Calculated properties

crystal & space group & case & theory & remark & calculated bandgap energy [eV] \\
\hline
tetragonal Pb4SnSe2Te3(100) slab & I4mm & film 8.9 angstroms in thickness & hybrid DFT (HSE06) & - & 1.05 \\
monoclinic HfZrVS6 & Cm & - & HSEsol & doubtful & 0.69 \\
TaV5W6 & - & (001)-oriented film, approximately 13 Å thick, {110} in cubic notation, with niobium replacing the outermost vanadium & HISS & - & 0.00 \\
tetragonal Ir3PtGa4(110) slab & P4/mmm & film 10.3 angstroms in thickness & vdW-DF3-opt2 & - & 0.00 \\